At the PET-MAD-S 1.6+D3(BJ) (machine-learned potential) level, As substituting for Se in HfSnS3Se [P3m1] (1 in 4) shows a substitution energy of 2.3 eV.
At the RPBE level, the (001) facet of rock-salt LiH (4.0 Å thick film) shows a surface energy of 0.2 J/m².
According to DFT-PBEsol, the (0001) facet of intermetallic Fe3Sn [P63/mmc] (6.4 Å thick film) has a mean distance to the nearest neighbour of 2.487 Å, a distance between the film's outermost nuclei of 4.830 Å and a shortest distance between two atoms of 2.390 Å.
At the DFT-PBE level, the (111) facet of intermetallic Sc3In [Pm-3m] (10.3 Å thick film) (remark: doubtful: it includes the strain energy of another functional's geometry) shows a surface energy of 1.1 J/m².
At the DFT-PBEsol level, the (10-10) surface of NaLaTe2 [R-3m] (5.3 Å film) shows a surface energy of 0.5 J/m².
According to DFT-PBEsol, the Cl_O defect (2-fold site) in gold oxide Au2O3 [Fdd2] (substitution level 1/18) (remark: doubtful) has a substitution energy of 0.9 eV.
At the DFT-PBEsol level, the (11-20) facet of magnesium zinc oxide Mg2ZnO3 [P-3m1] (9.0 Å thick film) shows a surface energy of 2.0 J/m².
According to r2SCAN+rVV10, the zirconium bromide ZrBr3 [P63/mcm] (remark: doubtful) has a density of states within about 0.4 eV of the Fermi level of 0.273 states/eV per atom.
At the r2SCAN+D3(BJ) level, TaNb3PN3 [Pm] (remark: doubtful: the average over energy may be far from the value at the Fermi level itself, and can even change the other way) shows a density of states within about 0.4 eV of the Fermi level of 0.125 states/eV per atom.
According to DFT-PBE, the (11-20) facet of intermetallic Au3AgIn [P3m1] (9.2 Å thick film) has a mean distance to the nearest neighbour of 2.788 Å, a distance between the film's outermost nuclei of 6.979 Å and a shortest distance between two atoms of 2.745 Å.
At the DFT-PBE level, the (010) facet of TaNbCS [Imm2] (9.5 Å thick film) shows a work function of 4.6 eV.
At the SCAN level, the P_S defect in a sheet of MoSTe (14.3% P substitution) (remark: doubtful) shows an electron affinity of 4.2 eV.